Computed values

| Crystal | System | Method | Remark | Result |
|---|---|---|---|---|
| Mo substituting for one Cu atom at a depth of 3.7 Å in Cu(110) | - | RPBE on rescaled rev-vdW-DF2 geometries | the same calculation in rev-vdW-DF2 missed its lab check on pure metals | Mo_Cu defect formation energy with chemical potentials from solid Mo and solid Cu 1.73 eV |
| Ag in place of one Si atom 2.1 Å below the Ru/Si-terminated CsCl-type RuSi(110) surface | - | r2SCAN+rVV10 on rescaled rev-vdW-DF2 geometries | the same calculation in rev-vdW-DF2 missed its lab check on pure metals | Ag_Si defect formation energy with chemical potentials from solid Ag and solid Si 3.33 eV; E_seg (vs. equivalent site 4.2 Å deep, negative when this site is preferred) 0.24 eV |
| Ni-doped Rh(100) (one substitutional Ni in the topmost layer) | - | r2SCAN+rVV10 on rescaled rev-vdW-DF2 geometries | the same calculation in rev-vdW-DF2 missed its lab check on pure metals; run without spin, though it may be magnetic | E_sub (Ni replacing Rh, vs. solid Rh and FM solid Ni) 0.08 eV; E_seg (vs. equivalent site 3.7 Å deep, negative when this site is preferred) -0.23 eV |
| W-doped stepped Ir(211) (one dopant atom on the Ir site 0.7 Å below the surface) | - | BEEF-vdW on rescaled rev-vdW-DF2 geometries | the same calculation in rev-vdW-DF2 missed its lab check on pure metals | W_Ir defect formation energy with chemical potentials from solid W and solid Ir -0.81 eV; E_seg (vs. equivalent site 4.6 Å deep, negative when this site is preferred) 0.23 eV |
| Cu substituting for one Ru atom at a depth of 2.1 Å in Ru(0001) | - | r2SCAN+rVV10 on rescaled rev-vdW-DF2 geometries | the same calculation in rev-vdW-DF2 missed its lab check on pure metals | Cu_Ru defect formation energy with chemical potentials from solid Cu and solid Ru 0.94 eV; E_seg (vs. equivalent site 4.2 Å deep, negative when this site is preferred) 0.11 eV |
| Si_Al in CuAl2(001) (θ phase, Al termination, depth 2.3 Å) | - | BEEF-vdW on rescaled rev-vdW-DF2 geometries | the same calculation in rev-vdW-DF2 missed its lab check on pure metals | Si_Al defect formation energy with chemical potentials from solid Si and solid Al 0.56 eV; E_seg (vs. equivalent site 4.7 Å deep, negative when this site is preferred) 0.01 eV |
| Al in place of one N atom in the top plane of the N-terminated ε-TaN(10-11) surface | Al shifts off the site during geometry optimization | rev-vdW-DF2 | this method missed its lab check on pure metals; metastable, as the impurity lies lower away from the site | substitution energy (Al taken from solid Al, N returned to gaseous NH3 minus 3/2 H2) 2.03 eV; E_seg (vs. equivalent site 4.8 Å deep, negative when this site is preferred) -6.09 eV |
| Mo in place of one Nb atom 3.3 Å below the Si-terminated NbSi2(10-12) surface | - | rev-vdW-DF2 | this method missed its lab check on pure metals | Mo_Nb defect formation energy with chemical potentials from solid Mo and solid Nb 0.32 eV; E_seg (vs. equivalent site 4.1 Å deep, negative when this site is preferred) -0.02 eV |
| single Cl_Si defect 6.1 Å beneath the Si-terminated CoSi2(111) surface | - | RPBE on rescaled rev-vdW-DF2 geometries | the same calculation in rev-vdW-DF2 missed its lab check on pure metals; the thin clean slab is slightly more stable with its upper planes slid | E_sub (Cl from HCl(g) − ½H2(g), Si to Si(s)) 3.62 eV |
| In in place of one Si atom 2.5 Å below the Si-terminated tetragonal MoSi2(112) surface | - | rev-vdW-DF2 | this method missed its lab check on pure metals | substitution energy of In for Si (In referenced to gas-phase InH3 minus 3/2 H2, Si to solid Si) 0.34 eV; E_seg (vs. equivalent site 4.4 Å deep, negative when this site is preferred) 0.28 eV |
| Ti-doped ferromagnetic Ni(100) (one Ni site substituted, 1.7 Å below the surface) | - | r2SCAN+rVV10 on rescaled rev-vdW-DF2 geometries | the same calculation in rev-vdW-DF2 missed its lab check on pure metals | incorporation energy of Ti in place of Ni with respect to crystalline Ti and ferromagnetic crystalline Ni -1.38 eV; E_seg (vs. equivalent site 5.2 Å deep, negative when this site is preferred) -0.13 eV |
| P substituting for one Ti atom at a depth of 4.0 Å in Al-terminated Al3Ti(110) | P shifts off the site during geometry optimization | rev-vdW-DF2 | this method missed its lab check on pure metals | substitution energy of P for Ti (P referenced to gas-phase PH3 minus 3/2 H2, Ti to solid Ti) 1.28 eV |
| Cu in place of one Al atom in the top plane of the Al/Ru-terminated RuAl(110) surface | - | RPBE on rescaled rev-vdW-DF2 geometries | the same calculation in rev-vdW-DF2 missed its lab check on pure metals | Cu_Al defect formation energy with chemical potentials from solid Cu and solid Al 1.91 eV; E_seg (vs. equivalent site 4.2 Å deep, negative when this site is preferred) -0.26 eV |
| In-doped Mo(110) (one substitutional In in the topmost layer) | - | rev-vdW-DF2 | this method missed its lab check on pure metals | substitution energy of In for Mo (In referenced to gas-phase InH3 minus 3/2 H2, Mo to solid Mo) -3.28 eV; E_seg (vs. equivalent site 4.4 Å deep, negative when this site is preferred) -2.19 eV |
| Mo substituting for one Al atom at a depth of 4.7 Å in Al(111) | - | r2SCAN+rVV10 on rescaled rev-vdW-DF2 geometries | the same calculation in rev-vdW-DF2 missed its lab check on pure metals | Mo_Al defect formation energy with chemical potentials from solid Mo and solid Al -1.00 eV |
| Mo_Zr in a-Zr41Si11N48 | avg. over sites | RPBE on r2SCAN geometries | not checked against measurements; a learned potential made the glass | formation energy of the substitutional atom, bulk Mo and Zr references 2.72 eV |
| Pt substituting for one Si atom in the top layer of the Co/Si-terminated CoSi(100) surface | - | rev-vdW-DF2 | this method missed its lab check on pure metals; the clean slab may be magnetic | Pt_Si defect formation energy with chemical potentials from solid Pt and solid Si 1.41 eV |
| P in place of one Al atom 2.2 Å below the Al/Rh-terminated RhAl(110) surface | - | rev-vdW-DF2 | this method missed its lab check on pure metals | substitution energy of P for Al (P referenced to gas-phase PH3 minus 3/2 H2, Al to solid Al) 1.17 eV; E_seg (vs. equivalent site 4.3 Å deep, negative when this site is preferred) -0.58 eV |
| Al/Ir-terminated IrAl(110) with one Ir atom 2.3 Å below the surface replaced by Ta | - | rev-vdW-DF2 | this method missed its lab check on pure metals | Ta_Ir defect formation energy with chemical potentials from solid Ta and solid Ir 1.53 eV; E_seg (vs. equivalent site 4.4 Å deep, negative when this site is preferred) -1.36 eV |
| Ge in place of one Si atom 4.6 Å below the Si-terminated NiSi2(111) surface | - | RPBE on rescaled rev-vdW-DF2 geometries | the same calculation in rev-vdW-DF2 missed its lab check on pure metals | Ge_Si defect formation energy with chemical potentials from solid Ge and solid Si 0.45 eV |
| Ge in place of one Rh atom 0.5 Å below the Si-terminated MnP-type RhSi(011) surface | axes b < a < c, Ge relaxes off the site | r2SCAN+rVV10 on rescaled rev-vdW-DF2 geometries | the same calculation in rev-vdW-DF2 missed its lab check on pure metals; metastable, as the impurity lies lower away from the site | Ge_Rh defect formation energy with chemical potentials from solid Ge and solid Rh 1.84 eV |
| As replacing one Ni atom at a depth of 4.4 Å in Ni-terminated δ-Ni2Si(100) | b < a < c setting | BEEF-vdW on rescaled rev-vdW-DF2 geometries | the same calculation in rev-vdW-DF2 missed its lab check on pure metals; the clean slab may be magnetic | E_sub (As from AsH3(g) − 3/2 H2(g), Ni to FM bulk Ni) 2.03 eV |
| one molybdenum atom incorporated on the aluminum sublattice of NiAl at 2.1 Å below the Al/Ni-terminated (110) face | - | RPBE on rescaled rev-vdW-DF2 geometries | the same calculation in rev-vdW-DF2 missed its lab check on pure metals | Mo_Al defect formation energy with chemical potentials from solid Mo and solid Al 1.86 eV; E_seg (vs. equivalent site 4.2 Å deep, negative when this site is preferred) -0.37 eV |
| Ru in place of one Si atom 0.6 Å below the Si-terminated C54-TiSi2(111) surface | axes a < b < c, Ru relaxes off the site | RPBE on rescaled rev-vdW-DF2 geometries | the same calculation in rev-vdW-DF2 missed its lab check on pure metals; the clean surface is partly reconstructed; metastable, as a structure with a displaced host atom lies lower | Ru_Si defect formation energy with chemical potentials from solid Ru and solid Si 0.90 eV; E_seg (vs. equivalent site 4.4 Å deep, negative when this site is preferred) -0.05 eV |
| single Br_Si defect 4.2 Å beneath the Si-terminated TaSi2(10-12) surface | - | RPBE on rescaled rev-vdW-DF2 geometries | the same calculation in rev-vdW-DF2 missed its lab check on pure metals | E_sub (Br from HBr(g) − ½H2(g), Si to Si(s)) 4.04 eV |
| B in place of one Ni atom 4.0 Å below the Ni/Si-terminated NiSi(111) surface | axes b < a < c | RPBE on rescaled rev-vdW-DF2 geometries | the same calculation in rev-vdW-DF2 missed its lab check on pure metals | E_sub (B from BH3(g) − 3/2 H2(g), Ni to FM bulk Ni) 1.70 eV |
| Ti substituting for one Ir atom at a depth of 0.6 Å in Si-terminated IrSi(011) | b < a < c setting | RPBE on rescaled rev-vdW-DF2 geometries | the same calculation in rev-vdW-DF2 missed its lab check on pure metals | Ti_Ir defect formation energy with chemical potentials from solid Ti and solid Ir 0.35 eV; E_seg (vs. equivalent site 3.5 Å deep, negative when this site is preferred) 0.38 eV |